Q: What does vdW-DF2 give for a (112̄0) slab of InGa₂Al₂P₅ (R3m) (film thickness 5.9 Å)?
A: The electron affinity is 4.89 eV.

Q: What does PBEsol give for a (112̄0) slab of CdInAlO₄ (R3m) (film thickness 6.6 Å)?
A: The ionization energy is 6.14 eV.

Experiment gives CuI (F-43m) a formation enthalpy of -67.8 kJ/mol (298.15 K).
Task: estimate the r2SCAN result for gamma-CuI (F-43m).
Answer: formation energy -0.31 eV/atom

Task: estimate the MACE-MPA-0 (machine-learned potential) result for the (110) surface of chalcopyrite CuGaSe2 (I-42d) (17.7 Å film).
Answer: surface energy 0.37 J/m2

Task: estimate the PBE result for BaSrMn₂O₆ (P6̄m2) (remark: not the ground state; doubtful).
Answer: hole mass (harmonic mean over directions) 2.737 m_e

Task: estimate the WC result for an isolated sheet of VCrCl₆.
Answer: largest spin moment on one atom 2.737 μB

Task: estimate the PBEsol result for a (101̄0) slab of NiFe (R3̄m) (film thickness 4.3 Å).
Answer: net magnetic moment 1.78 μB/atom

Task: estimate the Stillinger-Weber (force field) result for a sheet of Mo2SeS3 (remark: doubtful: the cell and its end members may not have kept one structure).
Answer: energy of mixing from MoS2 and MoSe2 as such sheets 10.29 meV/atom

Q: What does SCAN give for TiSnGe₄Si₂O₁₆ (Pmm2)?
A: The mean electron effective mass is 1.31 m_e.

Task: estimate the PBE result for the (10-10) surface of CuSe (P63/mmc) (13.4 Å film).
Answer: work function 5.43 eV

Task: estimate the LDA result for the (11-20) surface of BeZn3S3Se (R3m) (7.5 Å film).
Answer: ionization energy 6.14 eV

Task: estimate the PBEsol result for HfZrC2 (P4/mmm).
Answer: lattice constant a 3.280 Å, lattice constant c 4.637 Å, density 9.777 g/cm³, mean distance to the nearest neighbour 2.319 Å and shortest distance between two atoms 2.319 Å

Q: What does PBEsol give for the (110) surface of Ni2AgSn (Fm-3m) (6.5 Å film)?
A: The surface energy is 1.35 J/m2.

Q: What does PBE give for a (001) slab of manganese ditelluride (Pa3̄) (film thickness 6.4 Å)?
A: The surface energy is 0.24 J/m2.

Q: What does PBE give for a (112̄0) slab of PdAu (R3̄m) (film thickness 5.7 Å)?
A: The work function is 5.14 eV.

Task: estimate the PBEsol result for HfZrCN (R3m).
Answer: formation energy -1.52 eV/atom

Task: estimate the rSCAN result for a (100) slab of AlGa₂P₃ (Cmc2₁) (film thickness 17.5 Å).
Answer: theoretical smallest direct gap 1.979 eV

Q: What does r2SCAN give for Au (Fm-3m)?
A: The density of states within about 0.2 eV of the Fermi level is 0.273 states/eV per atom and the mean Fermi velocity is 14.23 10⁵ m/s.

When ZnS (zincblende, F-43m) is measured, the electron affinity is 3.9 eV.
Q: What does PBEsol give for a (001) slab of zinc sulfide (P4₂/mnm) (film thickness 7.6 Å)?
A: The electron affinity is 3.54 eV.

Q: What does LDA give for a (010)-cut slab of WGeSi (t_film ≈ 8 Å, surface ∥ parent {001}_tet, Pd replacing the outermost Ge)?
A: The density of states within about 0.2 eV of the Fermi level is 0.559 states/eV per atom.

Task: estimate the PET-OMAD-S (machine-learned potential) result for Au3CuBi2In2Sn (P3m1) (remark: doubtful: the cell and its end members may not have kept one structure).
Answer: energy of mixing from Au3Bi3In2Sn and Au3Cu3In2Sn in the P3m1 structure 19.59 meV/atom

Q: What does PW91 give for a (112̄0) slab of Si₂GeSn (P3m1) (H-capped slab of thickness 8.2 Å)?
A: The ionization energy is 4.75 eV.

Task: estimate the r2SCAN+D4 result for a neutral H interstitial in SrGa₂H₂ (P3̄m1) (supercell size: 30 atoms).
Answer: density of states within about 0.4 eV of the Fermi level 0.101 states/eV per atom

Task: estimate the PBE result for a (010) slab of monoclinic hafnium oxide (film thickness 7.8 Å).
Answer: surface energy 2.38 J/m2

Task: estimate the LDA result for aluminum monoxycarbide (P6̄m2) (remark: doubtful: it includes the strain energy of another functional's geometry).
Answer: formation energy -1.40 eV/atom

Q: What does PBE give for a (001) slab of PtSn₄ (Ccce) (film thickness 13.1 Å)?
A: The density of states within about 0.2 eV of the Fermi level is 0.489 states/eV per atom.

Q: What does PBE+D3(BJ) give for an isolated sheet of In₄Se₃S (Cm) (2 ML)?
A: The theoretical band gap is 1.11 eV.

Q: What does PBE give for the (010) surface of CoNiGeSi (P21/m) (9.7 Å film)?
A: The mean distance to the nearest neighbour is 2.267 Å, the distance between the film's outermost nuclei is 8.244 Å and the shortest distance between two atoms is 2.203 Å.

Q: What does HSE06@PBE give for a (010) slab of Ge₃SSeTe (Cm) (film thickness 4.0 Å)?
A: The electron affinity is 3.68 eV.

Q: What does r2SCAN+D3(BJ) give for the (11-20) surface of CuZnSe2 (R3m) (7.9 Å film)?
A: The density of states within about 0.2 eV of the Fermi level is 0.571 states/eV per atom.

Q: What does LDA give for a neutral Al monovacancy in ScAlN₂ (P4/mmm) (32-atom supercell, referenced to the pure elements) (remark: doubtful: it includes the strain energy of another functional's geometry)?
A: The formation energy is 6.59 eV.

Task: estimate the PBEsol result for a (111) slab of cubic silver oxide (film thickness 10.9 Å).
Answer: mean distance to the nearest neighbour 2.040 Å, distance between the film's outermost nuclei 9.484 Å and shortest distance between two atoms 2.012 Å